First-principles data

Task: estimate the DFT (r2SCAN) result for Cl_N (site 1 of 4) in zirconium titanium nitride ZrTi₆N₇ [I4/mmm] (7.14% Cl).
Answer: N(E) within ~0.4 eV of E_F 0.412 states/eV per atom

Task: estimate the DFT-PBEsol result for the calcium gold silicide Ca₄Au₅Si₃ [Cm].
Answer: N(E) within ~0.4 eV of E_F 0.347 states/eV per atom